CdGaI₃ (space group #162) by r2SCAN+rVV10 => energy of formation -0.42 eV per atom
RaPaF₇ (space group #11) by r2SCAN => energy of formation -4.14 eV per atom
Na₃LuI₆ (space group #5) by r2SCAN+rVV10 => energy of formation -1.49 eV per atom
Na₂CdS₂ (space group #164) by r2SCAN => energy of formation -0.99 eV per atom